{"formula": "amorphous SiO₂ with 4.1 OH/nm²", "case": "reaction O-H* + WCl5 → O-WCl4* + HCl at a full inhibitor layer of (dimethylamino)trimethylsilane (bound by SiMe3(NMe2) + H* → SiC3H9* + C2H7N; 2.8 per nm²), A = 1.45 nm², P = 10 Pa", "xc": "transition-state theory on optB88-vdW//r2SCAN+rVV10", "remark": "not checked against measurements; one patch of a glass that a learned potential made; the slab has a lower form; with estimated vibrations", "log10 of the net turnover frequency in s⁻¹ at 250 °C, neglecting competing reactions": -15.5, "log10 of the net turnover frequency in s⁻¹ at 400 °C, neglecting competing reactions": -12.1, "log10 of the net turnover frequency in s⁻¹ at 550 °C, neglecting competing reactions": -9.9}
{"formula": "a-InGaZnO (In:Ga:Zn = 4:1:1) with one O atom replaced by F", "case": "nearest neighbors of the original O atom: Ga (1.98 Å), Zn (2.05 Å), In (2.11 Å), In (2.21 Å), EF = EC, vs. ½F₂ and ½O₂", "xc": "HISS", "remark": "a learned potential made the glass; not checked against measurements; one site in one model; may include the glass's own relaxation", "E^f (q = +1) [eV]": -0.77, "E^f (q = -1) [eV]": 0.26}
{"formula": "the gas-phase dissociation SiF3(OSiH3)⁻ → SiF3⁻ + SiH3O", "xc": "ωB97M-V//ωB97X-D3(BJ)", "remark": "not checked against measurements; the ion is at best metastable", "fragmentation energy at 0 K [eV]": 3.11}
{"formula": "amorphous InGaZnO4 of low density (5.24 g/cm³)", "case": "O atom (bonded to 2 Ga and 1 Zn at 1.84 to 1.98 Å), defect-free, quenched sample 3", "xc": "LAK on r2SCAN geometries", "remark": "such values missed their lab check; a learned potential made the glass", "¹⁷O NMR quadrupolar coupling parameter C_Q [MHz]": 4.84}